First-principles data

1. ScCoNi3As4 (P3m1): r²SCAN+rVV10 ΔEf -0.51 eV atom⁻¹
2. tetragonal FeGa (P4/mmm): DFT (r2SCAN) largest atomic magnetic moment 2.60 Bohr magnetons, μ0M 0.00 T, magnitude of the spin polarization at the Fermi level 0.00 %, ferromagnetic stabilization energy relative to the lowest competing magnetic order -158.4 meV per magnetic atom
3. NiAs-type MnSb (P63/mmc), (11-24) surface: DFT (r2SCAN) vacuum work function 4.37 eV
4. orthorhombic Mn2AlSn3Si3 (Cmcm): DFT (r2SCAN) calculated band-gap energy 0.00 eV
5. Tc9Ge (Amm2): the RPA on formation and cohesion (on r²SCAN's orbitals) compound formation energy from RPA total energies -0.07 eV atom⁻¹, cohesive energy in the random-phase approximation 6.69 eV atom⁻¹
6. monoclinic NaMnMoO5 (Cm): r²SCAN+U shear modulus of elasticity 25 GPa, modulus of elasticity in tension 66 GPa
7. monoclinic ordered VTe0.5Se1.5 (Pm): r²SCAN+rVV10 crystallographic density Dx 5.89 g/cm³, formation energy ΔEcp relative to the most competing phases 76 meV/atom, cohesion energy 4.16 eV atom⁻¹, total DOS at the Fermi energy 0.40 per eV per atom
8. tetragonal Mn3Fe4Pd (001) surface (P4mm): DFT (r2SCAN) specific surface energy 1.63 J m-2